{"compound": "HfZr2O6", "space_group": "C2", "method": "r2SCAN+rVV10", "remark": "doubtful", "hole mass (harmonic mean over directions) [m_e]": 2.176}
{"compound": "β-quartz silicon(IV) oxide", "system": "+2% isotropic strain within the (11-20) plane", "method": "r2SCAN+D4", "remark": "doubtful", "hole mass (harmonic mean over directions) [m_e]": 2.603}